InVO4-V, +3% biaxial strain in the (001) plane; DFT-PBEsol; lowest optical phonon at the zone centre (negative if imaginary) 81.96 cm⁻¹; mean electronic relative permittivity 6.844; long-wavelength refractive index (mean over directions) 2.616
Ca4ZnO5 [I4], +3.6% shear strain between [001] and [110]; MACE-MPA-0+D3(BJ) (machine-learned potential); lowest optical phonon at the zone centre (negative if imaginary) 115.0 cm⁻¹
CoIr3Sb4Te4 [R3], -1.2% biaxial strain in the (0001) plane; DFT-PBEsol; lowest optical phonon at the zone centre (negative if imaginary) 88.74 cm⁻¹
AuGaSe2 [I-42d]; PET-MAD-S 1.6 (machine-learned potential); lowest optical phonon at the zone centre (negative if imaginary) -30.85 cm⁻¹
Ga4SiO8 [C2/m], +4.5% biaxial strain in the (001) plane, other dimensions held; DFT (r2SCAN); lowest optical phonon at the zone centre (negative if imaginary) -82.33 cm⁻¹; mean electronic relative permittivity 3.632; long-wavelength refractive index (mean over directions) 1.906
RbLiZnF6 [P312], -0.75% uniaxial strain along [0001]; DFT-PBEsol; lowest optical phonon at the zone centre (negative if imaginary) 62.04 cm⁻¹
AlB3N3P [R3m]; DFT-PBEsol; lowest optical phonon at the zone centre (negative if imaginary) 138.6 cm⁻¹
Sr3Ca3Pt3Ag2Au [C2], +2.4% biaxial strain in the (100) plane; PET-OMat-S (machine-learned potential); lowest optical phonon at the zone centre (negative if imaginary) 44.91 cm⁻¹
Pt6GaSb [Fm-3m]; hybrid DFT (HSE06); lowest optical phonon at the zone centre (negative if imaginary) -53.07 cm⁻¹
CoPt [P4/nmm]; DFT (r2SCAN); lowest optical phonon at the zone centre (negative if imaginary) 82.54 cm⁻¹
ordered MoS0.5Se1.5 [P-1]; r2SCAN+rVV10; lowest optical phonon at the zone centre (negative if imaginary) 119.2 cm⁻¹
RbCrS2 [R3m]; PBEsol0; lowest optical phonon at the zone centre (negative if imaginary) 89.43 cm⁻¹